Simulation summary

initially bare anatase TiO2(001), after adsorbing 3.1 HCl per nm², 1.28 nm² cell | HSE06//r²SCAN+rVV10 (remark: a rebuilt layer, which a real surface needn't reach; the starting surface has a lower form) | highest occupied energy level in the top half of the slab with respect to vacuum -8.87 eV | LUMO energy of the top half of the slab with respect to the vacuum level -5.19 eV
(2×1)-reconstructed Ge(100) with one Cl on every dimer atom after Cl→F exchange of 6.3 per nm², 1.28 nm² cell | HSE06//r²SCAN+rVV10 (remark: r2SCAN+rVV10 missed its lab check on level shifts) | highest occupied energy level in the top half of the slab with respect to vacuum -7.54 eV | LUMO energy of the top half of the slab with respect to the vacuum level -5.86 eV
GaN(0001), with three F for every four top Ga atoms, after replacing 3.8 N per nm² by 3 F each, 1.05 nm² cell | r²SCAN+rVV10 (remark: a rebuilt layer, which a real surface needn't reach; the polar slab has an unscreened field) | highest occupied energy level in the top half of the slab with respect to vacuum -8.32 eV | LUMO energy of the top half of the slab with respect to the vacuum level -4.92 eV